Simulation summary

CuIrNbMg (F-43m)
functional: r2SCAN meta-GGA
average partial charge on magnesium by Bader partitioning: 1.60 e
average partial charge on niobium by Bader partitioning: 1.22 e
average partial charge on iridium by Bader partitioning: -2.24 e
average partial charge on copper by Bader partitioning: -0.58 e

CuNi4S8 (F-43m)
functional: r2SCAN meta-GGA
average partial charge on copper by Bader partitioning: 0.60 e
average partial charge on nickel by Bader partitioning: 0.75 e
average partial charge on sulfur by Bader partitioning: -0.45 e

HfHo3Na3S8 (R-3m)
functional: r2SCAN meta-GGA
average partial charge on sodium by Bader partitioning: 0.87 e
average partial charge on holmium by Bader partitioning: 1.97 e
average partial charge on hafnium by Bader partitioning: 2.29 e
average partial charge on sulfur by Bader partitioning: -1.35 e

VTiS3 (R-3)
functional: r2SCAN meta-GGA
average partial charge on titanium by Bader partitioning: 1.81 e
average partial charge on vanadium by Bader partitioning: 1.42 e
average partial charge on sulfur by Bader partitioning: -1.08 e

Rb2GeTe3 (C2/m)
functional: r2SCAN+rVV10
average partial charge on rubidium by Bader partitioning: 0.80 e
average partial charge on germanium by Bader partitioning: 0.47 e
average partial charge on tellurium by Bader partitioning: -0.69 e

Ga4Pt2Ba3 (C2/m)
functional: r2SCAN meta-GGA
average partial charge on barium by Bader partitioning: 1.20 e
average partial charge on platinum by Bader partitioning: -1.40 e
average partial charge on gallium by Bader partitioning: -0.20 e

LiTlAgCl5 (C2/c)
functional: r2SCAN+rVV10
average partial charge on lithium by Bader partitioning: 0.90 e
average partial charge on thallium by Bader partitioning: 1.40 e
average partial charge on silver by Bader partitioning: 0.63 e
average partial charge on chlorine by Bader partitioning: -0.59 e

C10H8MnN14 (P-1)
functional: r2SCAN+rVV10
average partial charge on manganese by Bader partitioning: 1.53 e
average partial charge on carbon by Bader partitioning: 0.30 e
average partial charge on nitrogen by Bader partitioning: -0.38 e
average partial charge on hydrogen by Bader partitioning: 0.10 e